## Y2RhAl (space group P21/m)
r²SCAN results
atomic volume: 23.4 Å3/atom

## La4GeSi (space group Pmmn)
r²SCAN results
atomic volume: 28.4 Å3/atom